Simulation summary

A Cu-for-Zn substitution (CuZn) (14-fold site) in tetragonal Ir4Zn3Si [I4/mmm] (sublattice concentration 1/12) was studied in MACE-MPA-0 (machine-learned potential), where its energy of substitution equals 0.77 eV. A neutral H interstitial in Ba2TiNbO6 [Fm-3m] (30-atom cell) was studied in WC, where its DOS within ~0.4 eV of EF equals 0.248 states/eV per atom. A neutral As-on-Sb antisite defect (AsSb) (site 1 of 4) in orthorhombic ordered GaAs0.125Sb0.875 [Amm2] (relative to the pure elements, supercell of 32 atoms) was studied in PBEsol, where its energy of formation equals -0.21 eV. A neutral Zn monovacancy (VZn) in tetragonal ordered Cd0.5Zn0.5O [I-42d] (32-atom supercell) was studied in HSE06, where its theoretical E_gap (HOMO-LUMO) equals 0.545 eV, its net spin magnetic moment per cell equals 2 μ_B and its largest atomic spin magnetic moment equals 0.416 μ_B. Within OFR2, tetragonal V2MoWPd8 [I4/mmm] is found to have a DOS within ~0.4 eV of EF of 0.874 states/eV per atom. A Ga-for-Ti substitution (GaTi) in monoclinic ordered Zr0.5Ti0.5Te2 [P2/m] (sublattice concentration 1/4) was studied in rVV10, where its DOS within ~0.4 eV of EF equals 0.462 states/eV per atom. orthorhombic perovskite yttrium indate(100) surface (d_slab = 8.7 Å) was studied in HSE06, where its theoretical smallest valence-to-conduction band gap at the same k-point equals 3.283 eV. Within PBEsol, an O-for-N substitution (ON) (next to 1 Ge and 3 Si) in rhombohedral SnGe2Si3N8 [R-3m] (sublattice concentration 1/16) (remark: doubtful: the moment doesn't fit the electron count, so bands are partly filled on this k-mesh) is found to have a theoretical largest energy gap near the Fermi level of 0.650 eV and a theoretical E_gap (HOMO-LUMO) of 0.000 eV.